When the (111) surface of CuSn2 (Fm-3m) (14.8 Å film) is calculated with HSE, the work function is 4.18 eV.

When a sheet of Ta₂Te₃ is calculated with r²SCAN, the work function is 4.53 eV.

When a (100) film of Y8Ti (about 10 Å thick ({110} on the underlying cubic axes), with Sc for the outermost Y) is calculated with GGA-PBEsol, the work function is 3.26 eV.

When a (110) film of HfZrCSi (≈12-Å-thick layer with the outermost Si substituted by Ge, indices in the ordered crystal's lattice basis) is calculated with r²SCAN, the work function is 4.70 eV.

We ran GGA-PBEsol on an epsilon-FeSi-type nickel monosilicide(0 0 1) slab (d_slab = 4.5 Å) and found that its work function is 4.81 eV. As measured, NiSi (Pnma) has a work function of 4.84 eV.

We ran r²SCAN on a (110) film of YAuAgIn (film thickness ~10 Å) and found that its work function is 3.86 eV.

We ran GGA-PBEsol on a rhombohedral BaMgAu₂(112̄0) slab (R3̄m) (d_slab = 14.1 Å) and found that its work function is 3.23 eV.

We ran r2SCAN+rVV10 on a tetragonal TaRhNiZn(1 0 0) slab (I4̄m2) (d_slab = 3.9 Å) and found that its work function is 4.65 eV.

When the (100) surface of BaNi2Ga2 (I4/mmm) (8.3 Å film) is calculated with r2SCAN+rVV10, the work function is 3.30 eV.

When a neutral Mn vacancy in a sheet of Mg2MnI6 (36-atom cell) is calculated with r²SCAN, the work function is 6.42 eV.

When a tetragonal Ba₂Cd(1 1 0) slab (I4/mmm) (d_slab = 17.8 Å) is calculated with r²SCAN, the work function is 2.48 eV.

We ran rev-vdW-DF2 on a sheet of rhombohedral ScGeBiTe₄ (R3m) (2 ML) (remark: doubtful) and found that its work function is 5.96 eV.

We ran PBEsol+D3(BJ) on a sheet of rhombohedral antimony phosphide (R3m) (3 ML) (remark: doubtful) and found that its work function is 3.80 eV.

We ran r²SCAN on a (100) film of CaMgPt2Al (about 10 Å thick, with In for the outermost Al) and found that its work function is 3.80 eV.

When a (100) film of ordered Ca₃Ga₀.₅Al₀.₅ (film thickness ca. 13 Å, Miller indices {110} in the underlying tetragonal lattice, Zn substitution at the outermost Al positions) is calculated with HISS+SOC, the work function is 2.94 eV.

We ran r2SCAN+SOC on a monoclinic Hf₂Nb₃TiC₆(1 0 0) slab (C2/m) (d_slab = 9.5 Å) and found that its work function is 3.56 eV.

When a tetragonal Rh₃Pt(1 1 0) slab (P4/mmm) (d_slab = 7.6 Å) is calculated with GGA-PBEsol, the work function is 5.37 eV.

We ran r²SCAN on a tetragonal SrNiGa₃(1 0 0) slab (I4mm) (d_slab = 8.5 Å) and found that its work function is 3.73 eV.

We ran HSE on a rhombohedral In₅Bi(101̄0) slab (R32) (d_slab = 6.6 Å) (remark: doubtful: the cells may differ in a second way, such as a distortion that only some of them made, so their differences needn't come from the stated change) and found that its work function is 3.93 eV.

We ran vdW-DF2 on a tetragonal LaPt₂ZnSi(1 0 0) slab (P4/nmm) (d_slab = 6.3 Å) and found that its work function is 4.07 eV.

We ran r²SCAN on the (11-20) surface of LiSrZnF6 (P312) (10.3 Å film) and found that its work function is 8.88 eV.

We ran GGA-PBEsol on a rhombohedral IrCu₃(112̄0) slab (R3̄m) (d_slab = 3.9 Å) and found that its work function is 4.58 eV.

We ran HSE on the (001) surface of MnAlSi (P4/nmm) (11.4 Å film) (remark: doubtful) and found that its work function is 4.48 eV.

We ran WC on a monoclinic PdAuCu₃(0 0 1) slab (C2/c) (d_slab = 6.5 Å) and found that its work function is 5.02 eV.